Calculations on S substituting for Ni at the Σ3 (112)[1-10] symmetric tilt grain boundary in NiAl with the CsCl structure (substituting for Ni 0.5 Å from the boundary plane, one solute atom per 0.80 nm²) with DFT-r2SCAN (remark: not checked against measurements) yield a segregation energy relative to a substitutional site in bulk NiAl (negative = favorable segregation) of -0.79 eV.
With r²SCAN-D4//PBE0-D3(BJ), we obtain for the gas-phase reaction cyclo[C(C(CH2)(CH3))CHCHC(CH3)CHCH] → cyclo[C(C(CH2)(CH3))CHCHC(CH2)CHCH] + H (remark: not checked against measurements) a ΔH_298K of reaction of 346.0 kJ/mol.